Simulation summary

SrAgCuSiSe4(1 0 0) surface (I-4) | r2SCAN+rVV10 | specific surface energy 0.44 J m-2
SbAsTe2Se (R3m) | r2SCAN+rVV10 | mass density 6.12 g/cm³ | energy relative to competing phases 13 meV per atom | cohesive energy 2.82 eV/atom
Co3(BO3)2 (Pnnm) | r2SCAN+U | E_f -1.93 eV/atom
Mg2Pd3Ti2O12 (P-1) | r2SCAN+U, quasi-harmonic to first order | orientation-averaged CLTE at room temperature calculated with r²SCAN+U 7.9 ppm/K | r²SCAN+U average coefficient of linear thermal expansion between 300 and 1000 K 9.7 ppm/K | thermodynamic Grüneisen parameter at room temperature from r2SCAN with a Hubbard U correction 0.85 | r2SCAN+U thermal pressure coefficient at room temperature 2.29 MPa/K | thermal expansion coefficient along the a axis at room temperature (r2SCAN+U) 4.8 ppm/K | b-axis thermal expansion coefficient at room temperature (r2SCAN+U) 4.4 ppm/K